Simulation summary

## cubic NaCl(100) on top of monoclinic ZrS3(001)
r2SCAN+rVV10 results
ideal work of separation (W_sep): 0.209 J/m^2
shortest interatomic distance across the interface: 3.35 Å
interfacial dipole: 0.00114 eV

## Fm-3m InTe(100) on R-3c GaF3(11-20)
r2SCAN+rVV10 results
shortest interatomic distance across the interface: 2.27 Å
interfacial dipole: -1.98 eV

## In3GaN4 (Pmn21), (120) surface
r2SCAN meta-GGA results
surface energy: 1.6 J/m^2

## tetragonal Y2InAs2 (P4/nmm)
r2SCAN meta-GGA results
V/N: 25 Å^3/atom

## monoclinic MgWO4(110) on top of columbite-type MgNb2O6(010), fit 2
r2SCAN+rVV10 with HSE06 band edges results
Ev(MgWO4) - Ev(MgNb2O6): 0.533 eV
Ec(MgWO4) - Ec(MgNb2O6): 0.165 eV

## orthorhombic CaAg(010)/orthorhombic AlGaN2(110) [wurtzite (10-10)] contact
r2SCAN+rVV10 with HSE06 band edges results
remark: this method failed a lab check: a barrier's change between two metals on one substrate
n-type barrier height: 1.64 eV
p-type barrier height: 2.75 eV

## fcc Cu(111)/cubic ZnS(111)B contact, fit 4
r2SCAN+rVV10 with HSE06 band edges results
remark: this method failed a lab check: a barrier's change between two metals on one substrate
n-type barrier height: 1.63 eV
p-type barrier height: 1.78 eV
lab value: Cu on ZnS: Schottky barrier for electrons = 1.75 eV (300 K)

## monolayer MoSSe (S side down) on Y(10-10)
r2SCAN+rVV10 results
remark: the sheet didn't stay whole
work of adhesion W_adh for rigid separation: 2.69 J/m^2
vertical separation dz at the interface: 1.88 Å
WF of the contact: 3.49 eV
vacuum level change (sheet-covered minus bare surface): 0.995 eV